DFT results

1. TiMo6Co (C2/m, monoclinic), neutral Ti-on-Mo antisite defect (Ti_Mo) (next to 3 Co, 10 Mo and 1 Ti), 24 atoms per supercell: r²SCAN average outward displacement of the defect's nearest neighbors 0.002 Å, maximum atomic displacement in the host lattice 0.029 Å
2. Nb3CN2 (P-6m2, hexagonal), neutral missing Nb atom (v_Nb) (site 3 of 3), 48 atoms per supercell: r²SCAN average outward displacement of the defect's nearest neighbors 0.117 Å, maximum atomic displacement in the host lattice 0.161 Å